Simulation summary

Formula  Case  Method  Remark  Bader charge of H [e]
V_O + 1H defect complex in low-density a-InGaZnO4, ρ = 5.24 g cm⁻³  charge: 0, H–Zn bonds: 1.64 Å and 1.78 Å, nearest O to H: 2.50 Å  r2SCAN  a learned potential made the glass  -0.44